Crystal & Space group & System & Theory & Remark & Result \\
\hline
amorphous oxide with a metal composition of In:Ga:Zn = 3:2:1 & - & O atom (bonded to 3 In; to 4 In without the defect; 2.40 Å from the defect) at an O vacancy holding two H (charge +2; as one H on metal and a hydroxyl; the missing O was bonded to 2 In, 1 Ga and 1 Zn; nearest metals Zn at 1.8 Å, Ga at 1.9 Å, In at 2.8 Å, In at 2.8 Å and In at 3.2 Å) & LAK on r2SCAN geometries & such values missed their lab check; a learned potential made the glass; the sign means little, as η is near 1 & ¹⁷O quadrupole coupling C_Q (eQV_zz/h) -4.40 MHz \\
diamond cubic elemental silicon & - & pair made of iron in an interstitial position and an aluminum substitutional, net spin 4 μB at charge +1 and 3 μB at charge 0 & HISS & such values missed their lab check & vertical emission energy for radiative electron capture at charge state +1 1.03 eV; E$_{opt}$ (vertical), electron photoionization to the conduction band from charge 0 1.24 eV; vertical photoluminescence energy for hole capture at charge 0 0.18 eV; vertical excitation energy from the VBM to the defect level, initial charge state +1 0.39 eV \\
pristine α-Al$_2$O$_3$(1$\bar{1}$02) & - & etch step (*Cl)2(*O)2AlCl → the surface without it + AlCl3(g) (AlCl3 leaving; once the site has reacted with 3 HCl), 1.22 nm² cell & r2SCAN+rVV10 & the saddle covers only part of the step & change in the slab's outward dipole per simulation cell on going from the unreacted surface to the saddle point 0.05 e Å \\
one Br atom on free-standing monolayer 1H-MoS2 with O in place of one S of the upper face & - & - & r2SCAN+rVV10 & r2SCAN+rVV10 missed the one such barrier measured; bonds of the sheet break open; new bonds form within the sheet; the atom probably desorbs more easily than it passes & barrier to pass through the sheet from where it lands, from above 8.46 eV; penetration barrier from the lower side, relative to the initially adsorbed state 8.60 eV \\
C$_3$H$_6$NO$_2$⁻ binding to [Ce(H$_2$O)$_8$]³⁺ in water to give [Ce(C$_3$H$_6$NO$_2$)(H$_2$O)$_6$]²⁺ with release of 2 H$_2$O & - & ligand, in any protonation state: β-alaninate & ωB97M-V/SMD//B3LYP-D4 with 12 explicit outer waters & this method missed its lab check; the method's mean absolute error on like measurements is 2.5 log units & log₁₀ K$_{bind}$ (25 °C) 2.9; standard Gibbs free energy of reaction at 25 °C -16.8 kJ mol⁻¹ \\
wurtzite aluminium nitride & P6$_3$mc & pair made of a zirconium-for-aluminum substitution and a sulfur-for-nitrogen substitution, charge +1, spin 1/2, about Cs symmetry, nucleus: Al with 3 N at 1.85 to 1.86 Å and 1 S at 2.20 Å, 3.75 Å from the atom with the most spin, mean of 2 alike & PBEsol on HSE06 geometries & the isotropic part lacks core polarization & ²⁷Al isotropic hyperfine coupling constant 6.80 MHz; ²⁷Al anisotropic hyperfine constant b (A∥ = a + 2b) 0.96 MHz \\
copper & Fm$\bar{3}$m & Nb randomly substituted for Cu, 5.8 per 100 lattice sites & r2SCAN on PBEsol geometries & - & g(E$_F$), electronic density of states per atom at the Fermi level 0.39 states/(eV atom) \\
a single Au adatom on Rh(110) & - & - & transition-state theory on r2SCAN+rVV10 with PBEsol's prefactor & this method missed its lab check on barriers; the slab's magnetism may be an artefact; the prefactor is assumed, and may be tenfold off & atomic exchange rate per path, adatom with surface atom, at 25 °C 0.0026 s⁻¹; atomic exchange rate per path, adatom with surface atom, at 100 °C 2.5 s⁻¹; atomic exchange rate per path, adatom with surface atom, at 250 °C 6100 s⁻¹; atomic exchange rate per path, adatom with surface atom, at 400 °C 470000 s⁻¹ \\
tetragonal germanium oxide & - & iridium-for-germanium substitution, in its lowest form at each charge & HSE & the supercell may bias an open shell's anisotropy; not checked against measurements & lowest principal elastic dipole moment at charge 0 (positive sign: defect expands the lattice) 4.8 eV; median of the three elastic dipole tensor eigenvalues for the defect with charge 0 (positive when the crystal tends to expand) 6.0 eV; maximum eigenvalue of the elastic dipole tensor P$_{ij}$ for q = 0 (positive = expansive) 13.8 eV \\
Ti2AlC & P63/mmc & (0001) surface, MAX-phase structure, 27.4 Å slab, relaxed in the 1×1 cell, cut between atomic planes 2.28 Å apart, with Ti outermost on one side and Al on the other, on the side cut with Ti outermost, for the Ti atom 2.27 Å below the outermost atom & r²SCAN & r2SCAN probably overstates the clean faces' magnetism & outward relaxation relative to the bulk-terminated position -0.03 Å; lateral displacement relative to the bulk-terminated position 0.00 Å; q$_{Bader}$ 1.39 e; minimum Ti-C distance 2.116 Å; magnetic moment on the atom 0.04 Bohr magnetons \\
amorphous oxide with a metal composition of In:Ga:Zn = 1:4:1 & - & O atom (bonded to 3 Ga; 3.00 Å from the defect) at an O vacancy (charge +2; the missing O was bonded to 2 In and 1 Ga; nearest metals In at 2.3 Å, Ga at 2.7 Å, In at 2.8 Å, Ga at 3.1 Å and Ga at 3.3 Å) & r²SCAN & not checked against measurements; a learned potential made the glass; without the cell's charged background, about 0.2 eV higher per unit of positive charge; with the core hole its sign may differ & initial-state ΔBE(O 1s) vs. the O mean in the defect-free film 0.47 eV; O 1s binding energy shift in the initial-state approximation, relative to the same atom without the defect 0.12 eV \\
a-Ga$_2$O$_3$ & - & O atom (bonded to 3 Ga; 2.77 Å from the defect) at an O vacancy holding one H (charge +1; as H on metal; the missing O was bonded to 3 Ga; nearest metals Ga at 2.0 Å, Ga at 2.0 Å, Ga at 2.2 Å, Ga at 3.1 Å and Ga at 3.3 Å) & r²SCAN & not checked against measurements; a learned potential made the glass; without the cell's charged background, about 0.2 eV higher per unit of positive charge; with the core hole its sign may differ & initial-state ΔBE(O 1s) vs. the O mean in the defect-free film 0.44 eV; O 1s binding energy shift in the initial-state approximation, relative to the same atom without the defect 0.04 eV \\
Al(CH$_3$)ClI on η2-CuAl(001), Al/Cu termination, axes chosen so that b < c < a & - & - & detailed balance with unit sticking on optB88-vdW//rev-vdW-DF2 & the same calculation in rev-vdW-DF2 missed its lab check on binding energies & log10(k$_{des}$/s⁻¹) at 200 °C -5.0; log10(k$_{des}$/s⁻¹) at 300 °C -1.1; log10(k$_{des}$/s⁻¹) at 400 °C 1.6 \\
OH-terminated anatase TiO$_2$(001) with 4.7 terminal OH groups per nm² & - & reaction O-H* + TiI4 → O-TiI3* + HI (first ligand exchange), 1.28 nm² cell & r2SCAN+rVV10 & other bonds change too & ΔZPE_ads before reaction 0.01 eV \\
clean m-ZrO$_2$ ($\bar{1}$11) surface & - & etch step F2(g) → F (on 1 O and 1 Zr) + F (on 1 Zr), with the surface's Zr-O parted (F2 breaking its F-F bond), 1.33 nm² cell & r2SCAN+rVV10 & charges from the smooth valence density & Bader charge summed over all atoms from the incoming gas in the adsorbed-product configuration -0.95 e \\
cobalt metal & Fm$\bar{3}$m & in shear on (111) along [11-2], other stresses relaxed & RPBE & - & Cauchy shear stress τ under 1.4% shear deformation 0.96 GPa; Cauchy shear stress τ under 3.5% shear deformation 2.19 GPa; Cauchy shear stress τ under 7% shear deformation 3.47 GPa \\
adsorbed SiH$_3$SiH$_2$ on the mixed Ru/Si-terminated (110) surface of CsCl-type RuSi with a precoverage of 8.2 Si atoms per nm² & - & 0.97 nm² cell & rev-vdW-DF2 & the surface itself rearranges; an adsorbed state may be short-lived & d$_{min}$(Si_ads-Si_surf) 2.34 Å; longest Si–H bond in the adsorbed species 1.50 Å; length of the Si–Si bond in the adsorbed state 2.35 Å \\
interfacial Si dangling bond (C₃ back-bonds) at nitrided SiO$_2$ on polar 4H-SiC & - & 0.7 Å into the 4H-SiC from interface 1, the Si face, (0001), of 4H-SiC against nitrided SiO2, total charge 0, reaction: Si-H + HCl → Si-Cl + H2 & RPBE & one path at one site in one model; the products have a lower arrangement; not checked against measurements & product-state energy referenced to the isolated neutral passivated defect and gaseous HCl 2.19 eV \\
F-43m phase of BAs with Ge-for-B substitution at 6.25% of the B positions (doping level 2.3×10²¹ cm⁻³) & - & periodic array of neutral dopants, at the undoped r2SCAN lattice, no spin-orbit coupling & r²SCAN & the same calculation in HSE06 missed its lab check & calculated energy gap change of the dopant-free host with an equal number of excess electrons in a homogeneous neutralizing background -0.019 eV; optical effective mass for the same electron doping modelled by a uniform neutralising background instead of dopants 0.404 m_e; unscreened ω$_p$ of the jellium-compensated pristine host at equal electron concentration 2.79 eV \\
interstitial oxygen in amorphous indium gallium zinc oxide (In:Ga:Zn = 2:1:2) & - & at a site where it rests at charge 0 as a peroxide ion, with O bonded to Zn at 1.95 Å, In at 2.14 Å, and O bonded to In at 2.17 Å, In at 2.34 Å & r²SCAN & a learned potential made the glass; not checked against measurements, and a related check on crystals missed; the RPA puts such levels lower in energy; one site in one model & (0/-2) defect level below the bottom of the conduction band 0.53 eV \\
bixbyite indium sesquioxide & - & boron-for-oxygen substitution, charge +5, B relaxed off the site, like an interstitial beside a vacancy & r²SCAN & - & interatomic distance from B to each of its 2 nearest In among the neighbours of B and of its original site 2.71 Å; longitudinal force constant between B and each of the 2 nearest In atoms neighboring it or its starting site 4.8 eV/Å²; 3rd shortest B–In distance, counting neighbors of B and of its unrelaxed position 2.74 Å; longitudinal spring constant between boron and its 3rd nearest indium atom among the neighbors of its relaxed and initial positions 4.5 eV/Å²; 4th shortest B···In contact distance among In atoms adjacent to B or to its initial position 4.86 Å; B–In bond-stretching force constant (4th closest In atom among the neighbours of B and of its original site) 0.2 eV/Å² \\
Cl replacing Si at the NiSi$_2$(111)/TiN(111) coincidence interface (Si-terminated NiSi$_2$, N-terminated TiN) & - & substituting on the most open Si site, one solute atom per 0.88 nm², matched at 7:12 surface cells, rotated by 10.9°, TiN strained by -2.8% and -2.8% & r²SCAN & not checked against measurements; an idealized interface, with no sites tried inside the TiN; the solute relaxes over 1 Å off that site & segregation energy relative to a substitutional site in bulk NiSi$_2$ (negative = favorable segregation) -1.65 eV \\
reactant complex of the gas-phase ligand exchange Rh(EtCp)(CO)2 + AlH3 → RhH(CO)2 + AlH2(EtCp) & - & singlet & ωB97X-D3(BJ) & - & ΔS with respect to the free reactants at 298 K and 1 bar -156.9 J/(mol K); additional inter-reactant Rh–Al bond distance 2.65 Å; Mayer bond order (MBO) of the additional Rh–Al bond linking the reactants 0.35; sum of Hirshfeld atomic charges Σq over the fragment from reactant 1 0.40 e \\
H$_2$O$_2$/HF oxidation of the Ge-H bond in the SiGe cluster model Ge(SiH$_3$)$_3$-H, in water & - & 3 further explicit waters, etchant at 1 mol/L, its parts already together, one-step oxidation & B3LYP-D4/C-PCM & this method missed its lab check; B3LYP-D4 and ωB97M-V disagree, so the saddle may be misplaced; ωB97M-V's barriers for Ge and SiGe are far above those from measured etch rates & rise in G at 25 °C evaluated between the same two points as the ωB97M-V barrier 105.8 kJ mol⁻¹ \\